First-principles data

At the HSE06 level, a molybdenum interstitial in 4H-silicon carbide (4H polytype, charge +1, spin 1/2, about C3v symmetry, nucleus: Si with 4 C at 1.78 to 2.06 Å and 1 Mo at 2.19 Å, 2.19 Å from the atom with the most spin, mean of 3 alike) (remark: the isotropic part lacks core polarization) shows a smallest-magnitude principal value of the ²⁹Si hyperfine tensor of 11.6 MHz, a median-magnitude eigenvalue of A(²⁹Si) of 15.4 MHz and a ²⁹Si principal hyperfine coupling constant of largest magnitude of 16.1 MHz.